Task: estimate the RPBE result for Pd diffusion along the Σ11 (113)[1-10] symmetric tilt grain boundary in fcc Rh (remark: the same calculation in r2SCAN missed its lab check).
Answer: migration barrier of the pair of substitutional Pd and a vacancy on Rh sites (along [1-10]) 0.93 eV and migration barrier of the pair of substitutional Pd and a vacancy on Rh sites (along [33-2]) 1.77 eV